Calculated properties

formula  space group  system  method  IP [eV]
cadmium(II) oxide  P63/m, no. 176  (10-10) surface, d_slab = 19.7 Å  HSE06  5.7
Li2BaSiTe4  I-42m, no. 121  (100) surface, d_slab = 11.2 Å  HSEsol  6.0
CsRbO  R3m, no. 160  (11-20) surface, d_slab = 6.2 Å  HSE06  2.9
NaO2Cl  C2/c  (100) surface, 11.6 Å film  TASK  5.2
magnesium carbodiimide  R-3m, no. 166  (11-20) surface, d_slab = 8.2 Å  PBEsol  5.3
HgSbAs  P3m1, no. 156  (11-20) surface, d_slab = 4.0 Å  r2SCAN  4.7
In2PbF4  -  2D slab  r2SCAN+rVV10  5.5
Zn5S2SeTe2  Cm, no. 8  (010) surface, d_slab = 6.0 Å  HSE12  6.4
NaLiZnSe2  C2/m, no. 12  (110) surface, d_slab = 11.4 Å  HISS  6.0
GdCuOSe  P4/nmm  (100) surface, 5.8 Å film  PBEsol  3.4
InGaPSb  P3m1, no. 156  (11-20) surface, d_slab = 8.4 Å  PBEsol  4.9
Rb2ZnAsH  P21/m  (100) surface, 13.4 Å film  HSE06  2.6
InSbO3  R-3, no. 148  2D slab, 2-layer slab  r2SCAN+D3(BJ)  5.8
MgCdHgS3  Imm2, no. 44  (010) surface, d_slab = 6.2 Å  PBEsol  5.7
Fr2NbSeBr5  I4mm, no. 107  (100) surface, d_slab = 7.6 Å  PBEsol  6.0
Al2GeSe  I-42d  (110) surface, 4.1 Å film  r2SCAN+rVV10  5.4
CsInBr3  P-1, no. 2  (001) surface, d_slab = 8.7 Å  HSE06  6.3
Rb2PdO2  Cmc21  (010) surface, 16.8 Å film  WC  1.3
Sr2LuNbO6  P21/c, no. 14  (010) surface, d_slab = 11.6 Å  SOGGA  5.5
Cd4ZnTe5  Cm  (010) surface, 9.0 Å film  PBEsol  5.3
CeTi2O6  P-31m, no. 162  (10-11) surface, d_slab = 13.0 Å  r2SCAN+rVV10  7.3
SnZnO2  Pm, no. 6  (010) surface, d_slab = 8.5 Å  r2SCAN  4.7
BaBe2N2  I4/mcm, no. 140  (101) surface, d_slab = 7.0 Å  HSE06  3.8
Ca5MgS6  C2/m  (010) surface, 11.8 Å film  LDA  4.6
Be3ZnCd2Se3Te3  P31m  (10-10) surface, 6.1 Å film  sX-LDA  6.2
Ca3HfZr2N6  C2/m, no. 12  (100) surface, d_slab = 21.1 Å  r2SCAN+rVV10  3.4
SrZnBiH  P3m1, no. 156  (11-20) surface, d_slab = 13.5 Å  LDA  4.5
BeZn3S4  I-42m, no. 121  (100) surface, d_slab = 10.5 Å  vdW-DF2  6.7
dicalcium plumbide  Pnma, no. 62  (100) surface, d_slab = 18.4 Å  vdW-DF2  3.0
CsYSnCl6  P312, no. 149  (11-20) surface, d_slab = 10.8 Å  HSE12s  7.1
In4N3As  P3m1, no. 156  (11-20) surface, d_slab = 7.3 Å  N12  4.6
Pb4S3Se  P21/m  (001) surface, 11.9 Å film  MS2  4.6